First-principles data

r2SCAN + SOC gives Ti2FeNiPd2Al2 in P-4m2 a Fe orbital moment for magnetization along the c axis of 0.025 μ_B and a mL(Fe) with spins along the a direction of 0.027 μ_B.
r2SCAN+rVV10 gives the 197Au nuclear gamma resonance (NGR) spectrum of Tl2AuBr5 in C2/m a gold quadrupole splitting Δ of 0.36 mm/s, an electric field gradient Vzz at Au of 3.38 ×10²¹ V/m² and an asymmetry parameter η of the Au EFG tensor of 0.07.
r2SCAN + SOC gives hole-type charge carriers in NbNiB2 in Pnma (remark: The undoped crystal's own electrons and holes change the coefficient by 10 μV/K or more up to 10²¹ per cm³ at 300 K, up to 10²¹ at 600 K and up to 10²¹ at 900 K, and the second set's often at heavier doping and lower temperature too. Those values, of which some even have their sign reversed, hang on the overlap, and on giving electrons and holes the same relaxation time. r2SCAN can close a real gap) a 900 K Seebeck coefficient when doped to 1e+18 carriers per cubic centimeter of -5 μV/K, a 900 K Seebeck coefficient when doped to 1e+19 carriers per cubic centimeter of -5 μV/K, a 900 K Seebeck coefficient when doped to 1e+20 carriers per cubic centimeter of -5 μV/K and a 900 K Seebeck coefficient when doped to 1e+21 carriers per cubic centimeter of -2 μV/K.
r2SCAN+rVV10 predicts that Ga2S3(010) with a Zr(0001) overlayer has an interface dipole of -1.06 eV.
r2SCAN + SOC gives GdBiO2Br2 in P4mm a magnetocrystalline anisotropy coefficient of 0.18 MJ/m³ and an E_MAE of 0.14 meV per magnetic atom.
r2SCAN+U gives FePO4·H2O in C2/c a one-dimensional r.m.s. amplitude of vibration of iron atoms at 298 K of 0.075 Å, a one-dimensional r.m.s. amplitude of vibration of hydrogen atoms at 298 K of 0.145 Å, a one-dimensional r.m.s. amplitude of vibration of phosphorus atoms at 298 K of 0.070 Å and a one-dimensional r.m.s. amplitude of vibration of oxygen atoms at 298 K of 0.092 Å.
hybrid DFT (HSE06) predicts that the Au interstitial (Au_i) in amorphous SiN1.333 (remark: this method missed its lab check in oxides; a learned potential made the glass; only 3 of 6 sites gave a value) has a 1σ site-to-site variation in the vertical trap level above EV, charge state change +3 to +2 of 0.61 eV.
DFT (r2SCAN) predicts that the 193Ir nuclear gamma resonance (NGR) spectrum of Zr6RuIr in I4/mmm has an iridium quadrupole splitting Δ of -0.43 mm/s, an electric field gradient Vzz at Ir of -2.81 ×10²¹ V/m² and an asymmetry parameter η of the Ir EFG tensor of 0.00.
r2SCAN+rVV10 gives TlAgHg2Cl6 in C2/c an absolute value of eQV_zz/h at the mercury nucleus of 420 MHz and a highest zero-field quadrupole resonance frequency of the Hg nuclei of 211 MHz.
DFT (r2SCAN) predicts that Cu2ZnSnSe2S2 in Fmm2 has a one-dimensional r.m.s. amplitude of vibration of copper atoms at 298 K of 0.129 Å, a one-dimensional r.m.s. amplitude of vibration of zinc atoms at 298 K of 0.112 Å, a one-dimensional r.m.s. amplitude of vibration of tin atoms at 298 K of 0.095 Å, a one-dimensional r.m.s. amplitude of vibration of selenium atoms at 298 K of 0.099 Å and a one-dimensional r.m.s. amplitude of vibration of sulfur atoms at 298 K of 0.098 Å.
r2SCAN with HSE06 band edges gives a Mn dopant on a Ni site (Mn_Ni) in BaNiO2 in Cmcm (in the growth that favours it most) a formation energy with the Fermi level at midgap of 0.92 eV.
r2SCAN + SOC gives BaAl2Si2 in Cmcm (remark: The undoped crystal's own electrons and holes change the coefficient by 10 μV/K or more up to 10²¹ per cm³ at 300 K, up to 10²¹ at 600 K and up to 10²¹ at 900 K, and the second set's often at heavier doping and lower temperature too. Those values, of which some even have their sign reversed, hang on the overlap, and on giving electrons and holes the same relaxation time. r2SCAN can close a real gap) an undoped Seebeck coefficient at 600 K in the density-of-states scattering model of 6 μV/K.
r2SCAN + SOC predicts that hole-type charge carriers in SrCaLaBiO6 in Pc (remark: The holes are so heavy that they may hop rather than move in bands, which the calculation assumes) has a maximum PF/τ at 900 K of 15 ×10¹⁰ W/(m K² s).
DFT (r2SCAN) predicts that ZrFeRuSn in F-43m has a N(EF) of 0.49 per eV per atom and a band value of the electronic specific heat coefficient of 4.60 mJ/(mol K²).
r2SCAN + SOC predicts that V4Rh5Pt4 in I4/m has a magnetocrystalline anisotropy coefficient of 0.029 MJ/m³ and an E_MAE of 0.0082 meV per magnetic atom.
DFT (r2SCAN) gives DyFe2Ge2 in I4/mmm a spin-wave stiffness of 479 meV Å² and a micromagnetic exchange stiffness of 12 pJ/m.
hybrid DFT (HSE06) predicts that a native Al interstitial (Al_i) in K3Al2As3 in P21/m has a trap depth Ec − Et (0/-) of 0.55 eV.
r2SCAN with HSE06 band edges predicts that Mn on Zn's site in Cd3ZnS4 in P-43m (in the growth that favours it most) has a formation energy with the Fermi level at midgap of 0.00 eV.
r2SCAN+U predicts that NaNiIrO4 in Imma has a total spin moment (SOC included) of 0.09 μB per formula unit.
r2SCAN+rVV10 predicts that K2Li2USe4 in C2/m has a normalized first moment of the occupied Se 4p projected density of states about the VBM of -2.33 eV.
r2SCAN + SOC predicts that Y3Rh9Sn3Si2 in P-62m (remark: The undoped crystal's own electrons and holes change the coefficient by 10 μV/K or more up to 10²¹ per cm³ at 300 K, up to 10²¹ at 600 K and up to 10²¹ at 900 K, and the second set's often at heavier doping and lower temperature too. Those values, of which some even have their sign reversed, hang on the overlap, and on giving electrons and holes the same relaxation time. HSE06 gives these bands no gap) has a S_undoped(300 K) of -6 μV/K.
r2SCAN + SOC predicts that V4Cr2Mn3 in P-3m1 has a Cr orbital moment for magnetization along the c axis of -0.007 μ_B and a mL(Cr) with spins along the a direction of -0.008 μ_B.
r2SCAN + SOC gives TiFeIr4Zn2 in P4/mmm an Ir orbital moment for magnetization along the c axis of 0.032 μ_B, a mL(Ti) with spins along the a direction of -0.014 μ_B, a mL(Fe) with spins along the a direction of 0.109 μ_B and a mL(Ir) with spins along the a direction of 0.026 μ_B.
DFT (r2SCAN) predicts that Mg6PtIn3 in Pnnm has an electric field gradient Vzz at Pt of 11.3 ×10²¹ V/m² and an asymmetry parameter η of the Pt EFG tensor of 0.25.